compound, symmetry, system, functional, result
Co2Fe3Ni, No. 10, -, GGA-PBEsol, density of states within about 0.4 eV of the Fermi level 0.979 states/eV per atom; spin polarisation near the Fermi level -58.22 %; largest spin moment on one atom 2.630 μB
Mo2ReSe8W, No. 25, -, LDA, density of states within about 0.4 eV of the Fermi level 0.227 states/eV per atom
1T-NiTe2, No. 164, "neutral tellurium-on-nickel antisite (Te_Ni), 27 atoms per supercell", PW91, density of states within about 0.4 eV of the Fermi level 0.543 states/eV per atom
GeSiTi2, No. 12, "neutral germanium-site vacancy (V_Ge), biaxial ε∥ = +2.4%, (001) plane in the ordered lattice's basis, cell size 36 atoms", GGA-PBE, density of states within about 0.4 eV of the Fermi level 0.696 states/eV per atom